## vacancy on an inner site of S in free-standing monolayer TiS3
hybrid DFT (HSE06) results
remark: depends on the cell's size; the same atoms are lower as another defect; not checked against measurements
formation energy when neutral (from α-S): 2.70 eV
formation energy when neutral (Ti-rich): 1.20 eV
formation energy when neutral (S-rich): 2.70 eV

## H–Si(110) (one Si–H bond per top-layer atom), O atom (in C5H9O2; bonded to H and C; donating an H bond to O) of reacted acetylacetone (enol) (turned into C5H9O2 (with H from the slab, on Si)), coverage 0.80 per nm²
r2SCAN+rVV10 results
remark: other products may be lower
bond length O-H: 0.97 Å
bond length O-C: 1.36 Å
hydrogen-bond length from H to its acceptor (donated to O): 2.02 Å
height above the adsorbate-free surface's top heavy atom: 3.0 Å

## C-substituted Pca2₁ Hf0.5Zr0.5O2, 12.5% of cation sites, stress-free, one quasi-random Hf14Zr14C4O64 cell
DFT (r2SCAN) results
remark: not checked against measurements; uncertain, as one strain is very soft
Hill bulk modulus: 165 GPa
Hill shear modulus: 75 GPa

## isolated system of one neutral argon atom and one neutral calcium atom, lowest electronic state found, classical scattering by the repulsive part of the potential, by centre-of-mass energy
scalar-relativistic LDA results
remark: not checked against measurements
momentum-transfer cross section (at 100 eV): 3.65 Å²
momentum-transfer cross section (at 300 eV): 2.03 Å²
momentum-transfer cross section (at 1000 eV): 0.925 Å²
momentum-transfer cross section (at 3000 eV): 0.403 Å²

## saddle point for the gas-phase NbF5 + SiH2I2 → NbF4I + SiH2FI ligand-exchange reaction, singlet path
ωB97X-D3(BJ) results
Nb-F distance (breaking bond): 2.13 Å
Nb-F Mayer bond order (breaking bond): 0.33
Si-I distance (breaking bond): 2.75 Å
Si-I Mayer bond order (breaking bond): 0.59
Nb-I distance (forming bond): 2.80 Å
Nb-I Mayer bond order (forming bond): 0.76

## amorphous HfO2 surface bearing 6.7 OH groups per nm², reaction [C4H9S]* + HfCp(NMe2)3 → NMe2* + [C4H9S]Hf(C5H5)(NMe2)2 (HfCp(NMe2)3 = (cyclopentadienyl)tris(dimethylamido)hafnium) at a full inhibitor layer of butanethiol (bound by BuSH + OH* → C4H9S* + H2O; 3.3 per nm²), less one molecule per cell,, 1.19 nm² cell, gas at 10 Pa
transition-state theory on optB88-vdW//r2SCAN+rVV10 results
remark: not checked against measurements; from a constrained structure, not a true saddle; one patch of a glass that a learned potential made; the constraint may raise the top; the products lie above the transition state; with estimated vibrations
log10 of the rate constant of the reaction from the adsorbed state in s⁻¹ (250 °C): -2.2

## Mn at the Σ5 (310)[001] symmetric tilt boundary in body-centred cubic Mo, substituting for Mo, 3.19 solute atoms per nm²
LDA + Landauer transport results
remark: the same calculation in r2SCAN missed its lab check on pure metals' clean boundaries; the functionals differ widely on the added resistance; what a magnetic solute adds depends strongly on the functional; the functionals differ on the solute's moment; may not be converged
specific resistance added to the clean boundary's: 0.048 fΩ m²
specific resistance: 0.678 fΩ m²
mean electron reflection probability: 46.5 %
Landauer conductance per area: 0.6858 ×10¹⁵ S/m²

## RuCp2 adsorbed on GaN(0001), with NH2 on three in four of the top Ga atoms and NH3 on the rest, coverage 0.95 per nm², intact
r2SCAN+rVV10 results
remark: the slab has an unscreened polarization field
deformation energy of the surface: 0.01 eV
deformation energy of the adsorbate: 0.00 eV
interaction energy of the deformed adsorbate and surface: -0.54 eV
nonlocal dispersion term of the adsorption energy: -0.38 eV

## gas-phase dissociative electron attachment e⁻ + AlMe2(dmp) → AlMe2⁻ + dmp, dmp: 3-dimethylaminopropyl
PBE0-D3(BJ)//ωB97X-D3(BJ) results
remark: not checked against measurements
thermochemical threshold energy at 0 K: 3.41 eV

## hydrolytic cleavage of the Si-Si bond of SiH(OH)2-SiH3 in liquid water (cluster model for Si), 3 further explicit waters, in pure water, an alternative to the lowest path found, associative path
r2SCAN-D4/SMD//B3LYP-D4 results
remark: this method missed its lab check
Gibbs energy barrier at 25 °C (largest rise from the reactants or any minimum reached first): 88.7 kJ/mol

## gas-phase negative ion formation via e⁻ + SnF3Cl → SnF3 + Cl⁻
PBE0-D3(BJ)//ωB97X-D3(BJ) results
remark: not checked against measurements
thermochemical threshold energy at 0 K: -0.03 eV

## gas-phase dissociative ionization e⁻ + HfPh(OMe)3 → Hf(OMe)3 + Ph⁺ + 2 e⁻
PBE0-D3(BJ)//ωB97X-D3(BJ) results
remark: not checked against measurements
thermochemical threshold energy at 0 K: 11.96 eV